DFT results

Crystal & Space group & Case & Theory & Remark & Result \\
\hline
hexagonal Ag$_5$Ti & No. 189 & in the unit cell of ScAg$_5$ & r2SCAN & - & phonon-limited basal-plane resistivity at 300 K 31.39 μΩ cm; phonon resistivity ρ$_{ph}$ parallel to c at T = 300 K 38.58 μΩ cm; electron-phonon coupling parameter 0.471; electronic mean free path ℓ at 300 K 4.373 nm \\
tetragonal Sr$_2$SH$_2$ & No. 139 & - & LDA & - & calculated min. direct gap 2.465 eV \\
rhombohedral GeSc$_2$Se$_4$ & No. 160 & - & r²SCAN+rVV10 & without LO-TO splitting & highest-frequency Γ mode without LO–TO splitting 299 cm^-1 \\
orthorhombic W$_2$MoN$_6$ & No. 21 & - & PBEsol & - & V/N 21 Å3/atom \\